Task: estimate the GGA-PBEsol result for the (010) surface of Ta5Cr in Cmmm (13.6 Å film).
Answer: work function Φ 4.8 eV

Task: estimate the r2SCAN+rVV10 result for the (100) intermetallic CrRh surface in Cmmm, no. 65 (8.6-Å-thick slab).
Answer: surface energy 3.3 J/m²

Q: What does PET-MAD-S 1.6 (machine-learned potential) give for a (100)-oriented surface of hafnium niobium nitride HfNb$_2$N in P4/nmm, no. 129 (4.9-Å-thick slab)?
A: The surface energy is 2.7 J/m².

Q: What does r²SCAN give for a neutral Au$_{\mathrm{i}}$ center in intermetallic Au$_4$Hf$_2$ZrSn$_4$ in I-42m, no. 121 (pure-element reservoirs, 33-atom supercell)?
A: The E$_{form}$ is 0.6 eV.

Q: What does r²SCAN give for an In$_{\mathrm{Cd}}$ center (next to 4 Te) in Cd$_3$Hg$_2$STe$_4$ in P1, no. 1 (1/9 substitution) (remark: doubtful)?
A: The substitution energy E$_{sub}$ is 0.7 eV.

Q: What does r2SCAN+D3(BJ) give for a Bi$_{\mathrm{Cu}}$ center in 2H-YCuO$_2$ in P6$_3$/mmc, no. 194 (1/8 substitution) (remark: doubtful: the moment doesn't fit the electron count, so bands are partly filled on this k-mesh)?
A: The total magnetic moment per cell is 1.774 μB and the largest local spin magnetic moment μ$_{spin}$ is 0.240 μB.

Q: What does r²SCAN give for an In$_{\mathrm{Au}}$ center in intermetallic Au$_2$Bi$_3$ in P6$_3$/mmc, no. 194 (1/12 substitution)?
A: The unit cell dimension a is 4.874 Å, the lattice parameter c is 13.53 Å, the average distance from the impurity site to the 8 nearest atoms is 3.141 Å and the volumetric strain based on volume per atom is 1.405 %.

Q: What does HSEsol give for a (010)-oriented surface of hafnium niobium iridium oxide HfNb$_2$IrO$_8$ in Cmmm, no. 65 (10.2-Å-thick slab) (remark: doubtful: the run may have ended in a false, metastable or unconverged electronic or spin state)?
A: The theoretical band gap is 0.0 eV.

Q: What does GGA-PBEsol give for Al3As2Sb in Pmn21?
A: The formation energy from the elements is -0.3 eV atom⁻¹.

Task: estimate the r²SCAN result for a (100)-oriented surface of yttrium germanide YGe$_3$ in Cmcm, no. 63 (4.0-Å-thick slab).
Answer: surface energy 0.9 J/m²

Task: estimate the HSEsol result for a free-standing 2D crystal of gallium aluminum selenide GaAlSe$_3$ in C2/m, no. 12 (thickness of 2 layers).
Answer: theoretical band gap 2.4 eV

Task: estimate the MACE-MPA-0 (machine-learned potential) result for the nickel bismuth telluride NiBiTe in Pmn2$_1$, no. 31.
Answer: formation energy from the elements -0.2 eV atom⁻¹